Simulation summary

monoclinic Bi3(Se2O5)(SeO3)3F (P2_1, monoclinic) by r²SCAN -> magnetization M 0.00 Bohr magnetons per atom
monoclinic CuTaO3 (C2/m, monoclinic) by r²SCAN -> average volume per atom 13.7 Å3/atom
monoclinic MnGe2Se4 (C2/m, monoclinic) by r2SCAN+rVV10 -> ρ 4.76 g/cc, energy relative to the most stable decomposition products 41 meV/atom, cohesion energy 3.62 eV per atom
trigonal Li3GdP2 (P-3m1, trigonal) by r²SCAN -> average volume per atom 16.4 Å3/atom